{"compound": "4H-SiC", "system": "F–C defect pair (F_i–C_Si), Si_h site, net magnetic moment 1 μB at q = 0 and 0 μB at q = -1, not the lowest-energy form but a metastable one at q = -1", "method": "DD-r²SCAN", "remark": "one charge is never the lowest (negative U); the pair isn't bound at some charges; such values missed their lab check", "Franck–Condon energy E_FC in final charge state 0, from the ground-state geometry of initial charge state -1 [eV]": 1.09, "dimensionless Huang–Rhys coupling constant S for the defect relaxing in charge state 0 from its charge -1 geometry": 27, "energy of the effective phonon mode at charge 0, 1D configuration coordinate for the 0/-1 transition [meV]": 38, "Franck–Condon energy E_FC in final charge state -1, from the ground-state geometry of initial charge state 0 [eV]": 0.55, "dimensionless Huang–Rhys coupling constant S for the defect relaxing in charge state -1 from its charge 0 geometry": 15, "energy of the effective phonon mode at charge -1, 1D configuration coordinate for the 0/-1 transition [meV]": 33}
{"compound": "α-Al2O3", "space_group": "R-3c", "system": "Ag on Al's site, net spin 1 μB at charge +1 and 2 μB at charge 0", "method": "DD-r²SCAN", "remark": "such values missed their lab check", "Franck–Condon energy E_FC in final charge state +1, from the ground-state geometry of initial charge state 0 [eV]": 1.10, "dimensionless Huang–Rhys coupling constant S for the defect relaxing in charge state +1 from its charge 0 geometry": 16, "energy of the effective phonon mode at charge +1, 1D configuration coordinate for the +1/0 transition [meV]": 59, "Franck–Condon energy E_FC in final charge state 0, from the ground-state geometry of initial charge state +1 [eV]": 1.26, "dimensionless Huang–Rhys coupling constant S for the defect relaxing in charge state 0 from its charge +1 geometry": 18, "energy of the effective phonon mode at charge 0, 1D configuration coordinate for the +1/0 transition [meV]": 61}
{"compound": "alpha-quartz SiO2", "space_group": "P3_221", "system": "F–Hf defect pair (F_i–Hf_Si), N↑ − N↓ equivalent to 1 μB at q = 0 and 0 μB at q = -1, higher-lying local minimum at q = -1", "method": "DFT-r2SCAN", "remark": "from an extrapolated curve; such values missed their lab check", "Franck–Condon energy E_FC in final charge state 0, from the ground-state geometry of initial charge state -1 [eV]": 1.05, "dimensionless Huang–Rhys coupling constant S for the defect relaxing in charge state 0 from its charge -1 geometry": 29}
{"compound": "monoclinic ZrO2", "system": "substitutional Se impurity at the O site (Se_O), O sublattice position coordinated by 3 Zr atoms, mean separation 2.09 Å, total spin magnetization 0 μB (charge state +4), 1 μB (charge state +3), metastable state of the +4 defect", "method": "DFT-HSE06", "remark": "it has rearranged away from the named sites; one charge is never the lowest (negative U); such values missed their lab check", "Franck–Condon energy E_FC in final charge state +4, from the ground-state geometry of initial charge state +3 [eV]": 2.06, "dimensionless Huang–Rhys coupling constant S for the defect relaxing in charge state +4 from its charge +3 geometry": 39, "energy of the effective phonon mode at charge +4, 1D configuration coordinate for the +4/+3 transition [meV]": 50, "Franck–Condon energy E_FC in final charge state +3, from the ground-state geometry of initial charge state +4 [eV]": 1.55, "dimensionless Huang–Rhys coupling constant S for the defect relaxing in charge state +3 from its charge +4 geometry": 67, "energy of the effective phonon mode at charge +3, 1D configuration coordinate for the +4/+3 transition [meV]": 20}